Simulation summary

## tetragonal SnLa2Ge2 (P4/mbm, no. 127), neutral Sn_Ge, vs. pure elements, 30 atoms/cell
DFT-PBEsol results
ΔE_f: 0.38 eV

## rhombohedral Ga4InP4As (R3m, no. 160), neutral As_Ga (site 4 of 4), vs. pure elements, 30 atoms/cell
AM05 results
remark: doubtful: it includes the strain energy of another functional's geometry
ΔE_f: 2.18 eV

## rhombohedral Pd6Ba2SiAs (R-3m, no. 166), neutral V_Pd, vs. pure elements, 30 atoms/cell
DFT-PBEsol results
ΔE_f: 1.02 eV

## tetragonal CuNiY2C (P4/mmm, no. 123), neutral V_Cu, vs. pure elements, 30 atoms/cell
MS-PBEl results
remark: doubtful: it includes the strain energy of another functional's geometry
ΔE_f: 0.46 eV